First-principles data

| Crystal | Symmetry | Case | Method | Volume [Å³ per atom] |
|---|---|---|---|---|
| beta1-AlCu$_3$ | #225 | - | DFT-r2SCAN | 12.1 |
| ordered Hf$_{0.5}$Ti$_{0.5}$S$_2$ | #164 | under uniaxial strain of -1.2% in the [0001] direction | r²SCAN+rVV10 | 20.6 |